DFT results

* KBiBeF6 in P2_1/m: DFT (r2SCAN) electron density of states mass 3.3 m_e, effective density of conduction states at 300 K 1.5e+20 per cm³, distance to the next conduction band 0.01 eV, hole mass 7.6 m_e, hole density of states mass 8.6 m_e, effective density of valence states at 300 K 6.3e+20 per cm³